DFT results

With SevenNet-0 (machine-learned potential), we obtain for a two-dimensional (2D) nanosheet of GeSb2Se4 (remark: doubtful: it includes the strain energy of another functional's geometry) a formation energy of -0.3 eV/atom.

With PBEsol, we obtain for anatase-type ZrO2 a mean electronic relative permittivity of 4.485. Measurements on ZrO2 (tetragonal, P42/nmc) find an electronic permittivity of 4.9 (orientation average).

Calculations on B4AsPSb2 (space group R3m) (2 + 2 superlattice) with PET-OMAD-S (machine-learned potential) yield a formation energy of 0.2 eV/atom.

With PBE+D3, we obtain for a sheet of AsSbSe2Te (two layers, parallel, Se over As) a calculated band gap of 0.5 eV.